Calculated properties

Within DFT (r2SCAN), Sn2TiO6 [C2] is found to have an E_f of -2.22 eV atom⁻¹.
Within DFT (PBE), a (010) film of BaScGeSi (about 8 Å thick (on the ordered crystal's own axes), with Pb for the outermost Ge) is found to have a vacuum work function of 3.06 eV.